Computed values

We ran BEEF-vdW on rev-vdW-DF2 geometries on an ordered monolayer of the phosphonic acid C10H6F17O3P (R-PO(OH)2 → RPO3H* + ½ H2, R = 1H,1H,2H,2H-perfluorodecyl) on bare Re(0001) (3.05 molecules per nm², 1 per cell) (remark: this kind of calculation missed its lab check; such changes were mostly too negative) and found that its change in work function on coating is -0.35 eV.
When an ordered monolayer of the phosphonic acid C12H27O3P (R-PO(OH)2 → RPO3H* + ½ H2, R = dodecyl) on Pt(111) (clean surface) (coverage 4.28 molecules nm⁻², 2 per surface cell) is calculated with rev-vdW-DF2 (remark: this kind of calculation missed its lab check; such changes were mostly too negative), the change in work function on coating is -2.19 eV.
When an ordered monolayer of the carboxylic acid C12H24O3 (R-COOH → RCOO* + ½ H2, R = 11-hydroxyundecyl) on bare Al(111) (3.63 molecules per nm², 1 per cell) is calculated with rev-vdW-DF2 (remark: this kind of calculation missed its lab check; such changes were mostly too negative; a thicker slab binds a little more weakly), the change in work function on coating is -1.25 eV.
We ran rev-vdW-DF2 on an ordered monolayer of the amine C6H7N (R-NH2 → RNH2*, R = phenyl) on pristine RuAl(110) (coverage 3.19 molecules nm⁻², 2 per surface cell) (remark: this kind of calculation missed its lab check; r2SCAN+rVV10's magnetism here may be an artefact; such changes were mostly too negative; a ring has leant over, and binds through its carbons) and found that its change in work function on coating is -1.94 eV.
We ran r2SCAN+rVV10 on rev-vdW-DF2 geometries on an ordered monolayer of the thiol C8H18S (R-SH → RS* + ½ H2, R = octyl) on Ni(111) (clean surface) (coverage 5.5 molecules nm⁻², 2 per surface cell) (remark: this kind of calculation missed its lab check; such changes were mostly too negative) and found that its change in work function on coating is -1.66 eV.
When an ordered monolayer of the phosphonic acid C12H27O3P (R-PO(OH)2 → RPO3H* + ½ H2, R = dodecyl) on Ti(0001) (clean surface) (coverage 4.49 molecules nm⁻², 1 per surface cell) is calculated with rev-vdW-DF2 (remark: this kind of calculation missed its lab check; r2SCAN+rVV10's magnetism here may be an artefact; such changes were mostly too negative; without spin, though the layer may be magnetic), the change in work function on coating is -2.15 eV.
When an ordered monolayer of the alcohol C8H18O (R-OH → RO* + H*, R = octyl, H* on a surface anion) on bare w-ZnO(10-10) (coverage 4.47 molecules nm⁻², 3 per surface cell) is calculated with r2SCAN+rVV10 on rev-vdW-DF2 geometries (remark: this kind of calculation missed its lab check; such changes were mostly too negative; protons moved, so the layer isn't quite the equation's product), the change in work function on coating (the step in the vacuum level, with no band bending) is -0.95 eV.
We ran BEEF-vdW on rev-vdW-DF2 geometries on an ordered monolayer of the carboxylic acid C3H6O2 (R-COOH → RCOO* + ½ H2, R = ethyl) on pristine NiAl(110) (coverage 4.33 molecules nm⁻², 1 per surface cell) (remark: this kind of calculation missed its lab check; such changes were mostly too negative) and found that its change in work function on coating is -1.83 eV.
When an ordered monolayer of C6H6O (R-OH → RO* + H*, R = phenyl, H* on a surface anion) on clean rutile GeO2(110) (coverage 4.2 molecules nm⁻², 3 per surface cell) is calculated with BEEF-vdW on rev-vdW-DF2 geometries (remark: this kind of calculation missed its lab check; sensitive to the slab's thickness; such changes were mostly too negative; protons moved, so the layer isn't quite the equation's product), the change in work function on coating (the step in the vacuum level, with no band bending) is -1.54 eV.
We ran optB88-vdW on rev-vdW-DF2 geometries on an ordered monolayer of the sulfonic acid C12H26O3S (R-SO3H → RSO3* + H*, R = dodecyl, H* on a surface anion) on pristine RuO2(110) (coverage 2.55 molecules nm⁻², 1 per surface cell) (remark: this kind of calculation missed its lab check; r2SCAN+rVV10's magnetism here may be an artefact; such changes were mostly too negative; noisy by about 0.05 eV; without spin, though the layer may be magnetic) and found that its change in work function on coating is -1.09 eV.
When an ordered monolayer of the amine C10H6F17N (R-NH2 → RNH2*, R = 1H,1H,2H,2H-perfluorodecyl) on uncoated θ-TaN(0001) whose outermost layer is Ta (coverage 3.84 molecules nm⁻², 2 per surface cell) is calculated with rev-vdW-DF2 (remark: this kind of calculation missed its lab check; such changes were mostly too negative), the change in work function on coating is -1.03 eV.
We ran optB88-vdW on rev-vdW-DF2 geometries on an ordered monolayer of the silanetriol C11H24O3Si (O-H* + R-Si(OH)3 → O-Si(OH)2R* + H2O, R = undec-10-enyl) on 4H-polytype SiC(0001) with every topmost Si atom bearing one OH (coverage 4.07 molecules nm⁻², 1 per surface cell) (remark: this kind of calculation missed its lab check; on the hexagonally stacked one of this polytype's two terraces; such changes were mostly too negative; the silanes aren't cross-linked; the uncoated slab has two close forms, which differ in work function) and found that its change in work function on coating (the step in the vacuum level, with no band bending) is 1.23 eV.
We ran BEEF-vdW on rev-vdW-DF2 geometries on an ordered monolayer of the phosphonic acid C12H27O3P (R-PO(OH)2 → RPO3H* + ½ H2, R = dodecyl) on Pd(111) (clean surface) (coverage 3.81 molecules nm⁻², 1 per surface cell) (remark: this kind of calculation missed its lab check; r2SCAN+rVV10's magnetism here may be an artefact; such changes were mostly too negative) and found that its change in work function on coating is -0.98 eV.
We ran optB88-vdW on rev-vdW-DF2 geometries on an ordered monolayer of the aminosilane C16H37NSi (O-H* + R-SiMe2(NMe2) → O-SiMe2R* + HNMe2, R = dodecyl) on Si(111), with one OH on each top Si atom (coverage 3.13 molecules nm⁻², 2 per surface cell) (remark: this kind of calculation missed its lab check; such changes were mostly too negative; includes a rearrangement of the surface) and found that its change in work function on coating (the step in the vacuum level, with no band bending) is -0.34 eV.
We ran BEEF-vdW on rev-vdW-DF2 geometries on an ordered monolayer of the amine C4H11N (R-NH2 → RNH2*, R = butyl) on bare tetragonal SrTiO3(001), SrO-ended (3.3 molecules per nm², 1 per cell) (remark: this kind of calculation missed its lab check; such changes were mostly too negative) and found that its change in work function on coating (the step in the vacuum level, with no band bending) is 0.09 eV.
We ran rev-vdW-DF2 on an ordered monolayer of the carboxylic acid C8H8O2 (R-COOH → RCOO* + ½ H2, R = benzyl) on Ta(110) (clean surface) (coverage 5.21 molecules nm⁻², 2 per surface cell) (remark: this kind of calculation missed its lab check; such changes were mostly too negative; a carboxylate has bent over, and binds through its carbon too) and found that its change in work function on coating is -1.13 eV.
We ran BEEF-vdW on rev-vdW-DF2 geometries on an ordered monolayer of the aminosilane C16H34F3NSi (O-H* + R-SiMe2(NMe2) → O-SiMe2R* + HNMe2, R = 12,12,12-trifluorododecyl) on α-Al2O3(0001) hydroxylated to 15.3 bridge-bonded OH per nm² (coverage 3.41 molecules nm⁻², 2 per surface cell) (remark: this kind of calculation missed its lab check; such changes were mostly too negative) and found that its change in work function on coating (the step in the vacuum level, with no band bending) is 2.18 eV.
When an ordered monolayer of the sulfonic acid C10H5F17O3S (R-SO3H → RSO3* + H*, R = 1H,1H,2H,2H-perfluorodecyl, H* on a surface anion) on pristine AlN(10-10) (coverage 3.24 molecules nm⁻², 1 per surface cell) is calculated with BEEF-vdW on rev-vdW-DF2 geometries (remark: this kind of calculation missed its lab check; such changes were mostly too negative), the change in work function on coating (the step in the vacuum level, with no band bending) is 0.16 eV.
We ran BEEF-vdW on rev-vdW-DF2 geometries on an ordered monolayer of the phosphonic acid C7H9O3P (R-PO(OH)2 → RPO3H* + ½ H2, R = benzyl) on bare Ag(111) (4.63 molecules per nm², 2 per cell) (remark: this kind of calculation missed its lab check; such changes were mostly too negative) and found that its change in work function on coating is 0.12 eV.
When an ordered monolayer of the silanetriol C6H7F9O3Si (O-H* + R-Si(OH)3 → O-Si(OH)2R* + H2O, R = 1H,1H,2H,2H-perfluorohexyl) on β-phase Si3N4(0001) (areal densities: OH 6.0 nm⁻², NH 6.0 nm⁻²) (coverage 2 molecules nm⁻², 1 per surface cell) is calculated with optB88-vdW on rev-vdW-DF2 geometries (remark: this kind of calculation missed its lab check; such changes were mostly too negative; the silanes aren't cross-linked), the change in work function on coating (the step in the vacuum level, with no band bending) is -1.41 eV.
We ran BEEF-vdW on rev-vdW-DF2 geometries on an ordered monolayer of the thiol C6H5F9S (R-SH → RS* + ½ H2, R = 1H,1H,2H,2H-perfluorohexyl) on Ir(111) (clean surface) (coverage 2.24 molecules nm⁻², 1 per surface cell) (remark: this kind of calculation missed its lab check; such changes were mostly too negative) and found that its change in work function on coating is -0.36 eV.
We ran BEEF-vdW on rev-vdW-DF2 geometries on an ordered monolayer of the sulfonic acid C6H6O3S (R-SO3H → RSO3* + H*, R = phenyl, H* on a surface anion) on bare monoclinic ZrO2(001) (3.73 molecules per nm², 1 per cell) (remark: this kind of calculation missed its lab check; such changes were mostly too negative; the surface may rebuild to a lower form; includes a rearrangement of the surface) and found that its change in work function on coating (the step in the vacuum level, with no band bending) is -1.94 eV.
When an ordered monolayer of the amine C4H11N (R-NH2 → RNH2*, R = butyl) on bare ZrN(100) (4.77 molecules per nm², 1 per cell) is calculated with BEEF-vdW on rev-vdW-DF2 geometries (remark: this kind of calculation missed its lab check; such changes were mostly too negative; its size may be too small, as electrons can leak through the layer), the change in work function on coating is -0.62 eV.
When an ordered monolayer of the amine C18H39N (R-NH2 → RNH2*, R = octadecyl) on clean rutile TiO2(110) (coverage 2.61 molecules nm⁻², 1 per surface cell) is calculated with r2SCAN+rVV10 on rev-vdW-DF2 geometries (remark: this kind of calculation missed its lab check; sensitive to the slab's thickness; such changes were mostly too negative), the change in work function on coating (the step in the vacuum level, with no band bending) is -1.88 eV.